Calculations on substitutional Sn on the Sb site (site 1 of 3) in a sheet of BiSb3Se6 (1 in 6) with TPSS yield a WF of 5.24 eV.
With LDA, we obtain for a sheet of Sb4Se3Te3 in Pm (1 layer) an EA of 4.42 eV.